Calculated properties

formula	space group	functional	me* [m_e]
In2(C2O4)3·6H2O	P21/c	r2SCAN+rVV10	7.10
Rb2NaLiSe2	#72	r2SCAN+rVV10	0.28
C5H7BrO2Pd	#2	r2SCAN+rVV10	2.30
NaSmSiO4	#62	DFT (r2SCAN)	0.54
Ca2BiIrO8	#65	DFT (r2SCAN)	2.90
Rb2Ag4S3	#12	DFT (r2SCAN)	0.33
C14H15NO4	#2	r2SCAN+rVV10	17.00
Na2CrF8	#12	DFT (r2SCAN)	15.00
Mg30CoCrO32	#123	r2SCAN+U	42.00
BiIn2Se4	#87	r2SCAN+rVV10	2.80
Na3Am2(BO3)3	#38	DFT (r2SCAN)	12.00
Mg2PoS	#122	r2SCAN+rVV10	0.18
C10H8N6O7	#2	r2SCAN+rVV10	5.80
CsCdRhBr6	#149	r2SCAN+rVV10	6.00
SrCd(SO4)2	P-3	DFT (r2SCAN)	0.63
RbMnP	#129	r2SCAN+rVV10	1.20